Calculated properties

GdPt3Ge in P4mm; HSE06; DOS near EF (about ±0.2 eV): 0.332 states/eV per atom; spin polarisation of the electronic states near the Fermi level: -0.40 %; modulus of rigidity (Hill average): 58.24 GPa; Young's modulus (Voigt–Reuss–Hill average): 152.7 GPa; stiffness matrix element C11: 214.2 GPa; stiffness matrix element C12: 100.9 GPa
TaNb2Si2 in P4/mbm; MACE-MPA-0 (machine-learned potential); volume per atom: 15.7 Å³ per atom
K2TaNbO6 in Cm, -1% uniaxial strain along [001]; r2SCAN+D3(BJ)-ATM (remark: doubtful); direction-averaged hole mass mh (harmonic mean): 1.548 m₀
GdCuO2 in R-3m; SevenNet-l3i5 (machine-learned potential) (remark: without LO-TO splitting); highest-frequency Γ mode without LO–TO splitting: 644 1/cm
2H delafossite YCuO2, +2.4% biaxial strain in the (10-10) plane; PET-OMAD-S+D3(BJ) (machine-learned potential); ΔE vs. the undeformed cell: 13.85 meV per atom; mean in-plane stress (negative in compression): 5.993 GPa
Zr2V2B3 in C2/m, +1% biaxial strain in the (010) plane; r2SCAN; unit cell dimension a: 10.98 Å; lattice parameter b: 3.348 Å; c-axis length: 5.496 Å; volumetric mass density: 5.407 g/cc; mean nearest-neighbour distance: 2.195 Å; shortest bond length from V to its first coordination sphere: 2.113 Å
In2Ga4Te5Se in Cm, +1.5% biaxial strain in the (010) plane; PET-MAD-S 1.6+D3(BJ) (machine-learned potential); volume per atom: 31.8 Å³ per atom
GaAlTe2 in P-6m2; PET-OMAD-S+D3(BJ) (machine-learned potential); stiffness matrix element C44: 10.64 GPa; νH: 0.284